compound; symmetry; method; result; expt.
δ-TiCu; P4/mmm; DFT (PBE); "density 6.45 g/cm³; energy above competing phases 94 meV/atom; cohesive energy 4.46 eV/atom; states at Fermi level 1.34 per eV per atom"; TiCu (amorphous): density = 6.25 g/cm³
YCrB4; Pbam; r2SCAN meta-GGA; "density 5.18 g/cm³; energy above competing phases -113 meV/atom; cohesive energy 6.10 eV/atom; states at Fermi level 0.04 per eV per atom"; density = 5.14 g/cm³ (YCrB4 type)
Pt5In6; P4/mmm, no. 123; DFT (PBE); "density 12.90 g/cm³; energy above competing phases 110 meV/atom; cohesive energy 4.16 eV/atom; states at Fermi level 0.38 per eV per atom"; -
MnVO3(PO4); P1; r2SCAN+U; "density 3.61 g/cm³; energy above competing phases 52 meV/atom"; -
CaB2O4; C2/c, no. 15; r2SCAN+rVV10; "density 2.76 g/cm³; energy above competing phases 29 meV/atom; cohesive energy 6.69 eV/atom"; CaB2O4 (calciborite, Pccn): density = 2.878 g/cm³
Ag3I2Br; Immm, no. 71; r2SCAN+rVV10; "density 6.87 g/cm³; energy above competing phases 10 meV/atom; cohesive energy 2.63 eV/atom"; -
SnH4; C2/c; rev-vdW-DF2; "density 2.56 g/cm³; energy above competing phases 276 meV/atom"; -
W2Mn7B6; P-421m; r2SCAN meta-GGA; "density 9.45 g/cm³; cohesive energy 5.38 eV/atom; states at Fermi level 0.467 per eV per atom"; -
Au4P2S6; P-1, no. 2; optB86b-vdW; "density 6.38 g/cm³; energy above competing phases 19 meV/atom"; -
MgBeF4; I-4, no. 82; r2SCAN+rVV10; "density 1.72 g/cm³; energy above competing phases 144 meV/atom; cohesive energy 5.10 eV/atom"; -
Ba3P14; P-3, no. 147; r2SCAN+rVV10; "density 3.03 g/cm³; energy above competing phases 89 meV/atom; cohesive energy 3.85 eV/atom"; -
BaNi6Sb2; Cmcm, no. 63; r2SCAN meta-GGA; "density 7.89 g/cm³; energy above competing phases 222 meV/atom; cohesive energy 4.01 eV/atom; states at Fermi level 0.82 per eV per atom"; -
YCrGeO5; C2/c, no. 15; r2SCAN+U; density 5.20 g/cm³; -
K2MgSc2S5; P3m1, no. 156; r2SCAN+rVV10; "density 2.58 g/cm³; cohesive energy 4.71 eV/atom"; -
CaBe2F6; P2; r2SCAN meta-GGA; "density 2.84 g/cm³; energy above competing phases 70 meV/atom; cohesive energy 5.36 eV/atom"; -
CsAg; Fm-3m, no. 225; r2SCAN meta-GGA; "density 3.64 g/cm³; energy above competing phases 168 meV/atom; cohesive energy 1.61 eV/atom"; -
CuSBr; P2_1/c, no. 14; r2SCAN+D4; "density 4.06 g/cm³; energy above competing phases 142 meV/atom"; -
Sc2Se3; Fddd, no. 70; r2SCAN+rVV10; "density 4.55 g/cm³; energy above competing phases -99 meV/atom; cohesive energy 5.28 eV/atom"; density = 4.55 g/cm³ (Sc2S3 type, orthorhombic, 298 K), cohesive energy = 4.91 eV per atom (heats of formation)
Cu3ScS3; R-3, no. 148; r2SCAN meta-GGA; "density 4.85 g/cm³; energy above competing phases 9 meV/atom; cohesive energy 4.44 eV/atom"; -
LiCoF6; R-3; r2SCAN+U; "density 3.39 g/cm³; energy above competing phases 23 meV/atom"; -
ScFeC; P-62m, no. 189; DFT (PBE); "density 5.81 g/cm³; energy above competing phases 134 meV/atom; cohesive energy 5.86 eV/atom; states at Fermi level 0.49 per eV per atom"; -
TaNb2S6; P-31m, no. 162; DFT (PBE); "density 4.66 g/cm³; energy above competing phases 25 meV/atom; cohesive energy 5.53 eV/atom; states at Fermi level 0.62 per eV per atom"; -
stannite-type Cu2ZnSiTe4; -; r2SCAN+rVV10; "density 5.80 g/cm³; energy above competing phases 9 meV/atom; cohesive energy 3.30 eV/atom"; density = 5.77 g/cm³ (stannite, 300 K, X-ray)
Cs5Cu4O9; Imm2, no. 44; r2SCAN meta-GGA; "density 4.10 g/cm³; energy above competing phases 75 meV/atom; cohesive energy 3.54 eV/atom"; -
Ba2BeAs2; Pnnm, no. 58; r2SCAN+rVV10; "density 4.43 g/cm³; energy above competing phases 69 meV/atom; cohesive energy 3.93 eV/atom"; -
NiBi2; Fm-3m, no. 225; r2SCAN+rVV10; "density 11.10 g/cm³; energy above competing phases 89 meV/atom; cohesive energy 3.25 eV/atom; states at Fermi level 0.38 per eV per atom"; -
Mn4AsBr5; Cm, no. 8; r2SCAN+U+rVV10; "density 3.84 g/cm³; energy above competing phases 46 meV/atom"; -
Tl2MgBr4; I4/mmm; r2SCAN+rVV10; "density 5.64 g/cm³; energy above competing phases 50 meV/atom; cohesive energy 3.02 eV/atom"; -
Sr3V2Re2O12; P4/mmm, no. 123; r2SCAN+U; "density 6.73 g/cm³; energy above competing phases 33 meV/atom; states at Fermi level 0.24 per eV per atom"; -
Sr2CuTaO6; Fm-3m, no. 225; DFT (PBE); "density 6.78 g/cm³; energy above competing phases 76 meV/atom; cohesive energy 5.70 eV/atom"; -
HfIr; Cmcm; r2SCAN meta-GGA; "density 17.33 g/cm³; energy above competing phases 57 meV/atom; cohesive energy 7.74 eV/atom; states at Fermi level 0.51 per eV per atom"; -
Cs2CoO3; C2/m, no. 12; r2SCAN+U; "density 4.69 g/cm³; energy above competing phases 33 meV/atom"; -